First-principles data

LiGd$_2$RuO$_6$ (space group P2$_1$/c) by DFT-r2SCAN -> maximum local magnetic moment 6.85 μB, J$_s$ 0.00 T, lowest energy among non-FM spin configurations, referenced to FM -14 meV per magnetic atom